Simulation summary

With PET-MAD-S 1.6 (machine-learned potential), we obtain for orthorhombic Fr2Se3 (space group Cmc21) (remark: without LO-TO splitting) a top optical phonon of 245 cm-1.